rev-vdW-DF2 predicts that the saddle-point geometry for O migrating into the stepped Rh(211) surface (9.9 at./nm² of adsorbed O (7 per simulation cell), path linking the weakest-bound atom's most stable surface and subsurface (to 2.15 Å depth) sites, others as surface spectators) (remark: the saddle leads to a state with another adatom moved) has a height h of O above the top atoms of the bare surface of -1.09 angstrom, a minimum O–Rh interatomic distance of 1.96 angstrom, a nearest-neighbor O–O distance between this atom and the rest of the layer of 2.71 angstrom and a Bader charge on O of -0.83 e.
rev-vdW-DF2 predicts that interstitial O beneath the mixed Si/Ti-terminated (131) surface of C54 TiSi<sub>2</sub> (axes a < b < c, the most weakly bound atom of an adsorbed layer of 5.4 O atoms/nm² (4 per cell), with the others left on the surface, most stable site up to 2.15 Å deep) (remark: metastable, as a structure with another adatom moved lies lower) has a height h of O above the top atoms of the bare surface of -0.70 angstrom, a minimum O–Si interatomic distance of 1.72 angstrom, a minimum O–Ti interatomic distance of 1.98 angstrom, a nearest-neighbor O–O distance between this atom and the rest of the layer of 2.46 angstrom and a Bader charge on O of -1.44 e.